Simulation summary

Task: estimate the r2SCAN result for H_i–Mg_Ti in anatase (TiO2) (charge -1, atom: O with 2 Ti at 1.86 Å and 1 Mg at 2.10 Å, 2.1 Å from the defect).
Answer: Bader charge of O (ground state) -1.18 e and change in the Bader charge of O (from the perfect crystal) -0.02 e

Q: What does r2SCAN on r2SCAN+rVV10 geometries give for a surface O atom (bonded to 3 Ga; 2.8 Å below the surface's top heavy atom) of clean surface of InGaZnO4 in the amorphous phase (remark: one small patch, and a learned potential made the glass)?
A: The Bader charge of O (ground state) is -1.31 e and the Bader charge of O (with the core hole, counting its charge) is -0.80 e.

Q: What does r2SCAN on r2SCAN+rVV10 geometries give for an O atom (bonded to H and C, and to Hf of the surface) of intact adsorbed acetic acid on bare monoclinic HfO2(-111) (coverage 0.76 per nm²) (remark: at best metastable, as a reacted form is lower)?
A: The Bader charge of O (ground state) is -1.16 e, the Bader charge of O (with the core hole, counting its charge) is -0.76 e and the adsorbate's gain of Bader electrons with the core hole (which overstates the charge transfer) is 0.26.

Q: What does r2SCAN give for V_O–Li_Zn in ZnO (charge state +1)?
A: The Bader charge of O (one atom 3.4 Å from the defect's centre) is -1.26 e, the Bader charge of O (mean over 2 atoms 3.5 Å from the defect's centre) is -1.26 e, the Bader charge of Zn (mean over 2 atoms 3.7 Å from the defect's centre) is 1.27 e, the Bader charge of Zn (mean over 2 atoms 3.9 Å from the defect's centre) is 1.27 e and the Bader charge of O (mean over 2 atoms 4.3 Å from the defect's centre) is -1.26 e.

Task: estimate the r2SCAN on r2SCAN+rVV10 geometries result for a surface O atom (bonded to H and Al, and to Hf of the adsorbate; 0.5 Å below the adsorbate-free surface's top heavy atom) beside reacted Hf(NEtMe)4 (turned into C12H33HfN4 (with H from the slab, on O)) on amorphous Al2O3 with 7.2 OH groups/nm² (coverage = 0.45/nm2) (remark: one small patch, and a learned potential made the glass; the surface is metastable, as it has a lower form; other products may be lower).
Answer: Bader charge of O (ground state) -1.39 e and Bader charge of O (with the core hole, counting its charge) -0.87 e

Q: What does r2SCAN give for Al_La in hexagonal La2O3 (charge 0, atom: O with 5 La at 2.40 to 2.84 Å, 3.6 Å from the defect)?
A: The Bader charge of O (ground state) is -1.41 e and the change in the Bader charge of O (from the perfect crystal) is 0.03 e.

Task: estimate the r2SCAN result for N on O's site in β-Ga2O3 [C2/m] (charge +1, on the O site with 3 Ga at 1.84 to 1.94 Å, atom: O with 1 N at 1.56 Å and 3 Ga at 2.02 to 2.23 Å, 1.6 Å from the defect).
Answer: Bader charge of O (ground state) -0.92 e and change in the Bader charge of O (from the perfect crystal) 0.38 e

Task: estimate the r2SCAN on r2SCAN+rVV10 geometries result for a surface O atom (bonded to 2 Zr, and to Hf of the adsorbate; level with the adsorbate-free surface's top heavy atom) beside the adsorbed product of the step Hf(NMe2)4 → Hf(NMe2)3* + NMe2* on bare (-111) surface of monoclinic ZrO2 (coverage = 0.75/nm2) (remark: the product may have lower forms).
Answer: Bader charge of O (ground state) -1.27 e and Bader charge of O (with the core hole, counting its charge) -0.78 e

Q: What does r2SCAN on r2SCAN+rVV10 geometries give for an O atom (in O2; bonded to O, and to Al of the surface; one of 2 alike) of reacted H2O2 (split into O2 (on Al) and 2 × H (on N)) on bare AlN(10-10) (coverage 1.08 per nm²) (remark: other products may be lower; less sure, as electrons probably drifted into a level that the hole pulls down)?
A: The Bader charge of O (with the core hole, counting its charge) is -0.42 e and the adsorbate's gain of Bader electrons with the core hole (which overstates the charge transfer) is 0.29.

Task: estimate the r2SCAN result for H_i–V_In in bixbyite In2O3 [Ia-3, cubic] (charge -2, on the In site with 6 O at 2.13 to 2.23 Å, atom: O with 1 H at 0.99 Å and 3 In at 2.21 to 2.32 Å, 1.0 Å from the defect).
Answer: Bader charge of O (ground state) -1.35 e and change in the Bader charge of O (from the perfect crystal) -0.06 e

Q: What does r2SCAN give for Ga on Ge's site in rutile GeO2 [P42/mnm] (charge -1, atom: O with 2 Ge at 1.85 Å and 1 Ga at 1.94 Å, 1.9 Å from the defect)?
A: The Bader charge of O (ground state) is -1.30 e and the change in the Bader charge of O (from the perfect crystal) is -0.01 e.

Q: What does r2SCAN on r2SCAN+rVV10 geometries give for an O atom (in a molecule with no bond to the surface; bonded to C and Si; one of 4 alike) of intact adsorbed Si(OEt)4 on amorphous SiO2 with 4.1 OH groups/nm² (coverage = 0.69/nm2) (remark: one small patch, and a learned potential made the glass; the surface is metastable, as it has a lower form)?
A: The Bader charge of O (ground state) is -1.39 e, the Bader charge of O (with the core hole, counting its charge) is -0.79 e, the adsorbate's gain of Bader electrons with the core hole (which overstates the charge transfer) is 0.05 and the range of the initial-state O 1s shifts over the like atoms (highest less lowest) is 0.63 eV.

Task: estimate the r2SCAN result for O on N's site next to interstitial O in β-Si3N4 [P63/m] (charge -3, on the N site with 3 Si at 1.73 to 1.74 Å, atom: O with 2 Si at 1.73 to 1.76 Å, part of the defect).
Answer: Bader charge of O (ground state) -1.61 e

Task: estimate the r2SCAN on r2SCAN+rVV10 geometries result for a surface O atom (bonded to 3 Ti; accepting an H bond from N; 0.1 Å below the adsorbate-free surface's top heavy atom) beside reacted SiMe2(NMe2)2 (turned into C6H19N2Si (with H from the slab, with no bond to the surface)) on TiN(111), with a full layer of O in the places of the next N, and H on one O in three (coverage 1.08 per nm²) (remark: an idealized termination; other products may be lower).
Answer: Bader charge of O (ground state) -1.28 e

Q: What does r2SCAN give for one oxygen atom introduced into the amorphous Ru72B28 structure (in one cell, at the most stable site, with nearby atoms B 1.44, Ru 2.04, Ru 2.10, Ru 2.16, Ru 2.44 Å away) (remark: a learned potential made the glass)?
A: The Bader charge of O is -1.30 e, the rough partial volume of O is 8.2 Å³ and the largest displacement of a host atom (one of B) is 0.83 Å.

Q: What does r2SCAN give for O interstitial at the (111) ISF in cubic Pt [Fm-3m, cubic]?
A: The Bader charge of O (on the lowest site in the fault) is -0.82 e, the distance from O to its nearest atom (on the lowest site in the fault) is 2.041 Å, the Bader charge of O (far from the fault) is -0.82 e, the distance from O to its nearest atom (far from the fault) is 1.994 Å and the relaxation volume (far from the fault) is 12.3 Å³.